When CH₂CCH on Ir(100) is calculated with rev-vdW-DF2, the shortest C-Ir distance (adsorbate C, surface Ir) is 2.06 Å, the longest carbon-hydrogen bond length in the adsorbate is 1.10 Å and the largest C-C bond length inside the adsorbate is 1.45 Å.